First-principles data

| crystal | symmetry | case | functional | result |
|---|---|---|---|---|
| GaGe | P6_3/mmc | - | AM05 | density of states within about 0.2 eV of the Fermi energy 0.434 states/eV per atom; mean magnitude of the group velocity on the Fermi surface 11.70 10⁵ m/s |
| ordered Hf0.5Zr0.5Cl4 | P2 | - | MACE-MPA-0+D3(BJ) (machine-learned potential) | heat of formation -2.04 eV atom⁻¹ |
| MgZrS3 | P1 | - | AM05 | heat of formation -1.40 eV atom⁻¹ |
| sinoite (Si2N2O) | - | (100) in-plane biaxial strain of +2%, no out-of-plane cell relaxation | DFT (r2SCAN) | strain-induced change in total energy 9.703 meV per atom; average of the two in-plane principal stresses (tension taken as positive) 6.885 GPa |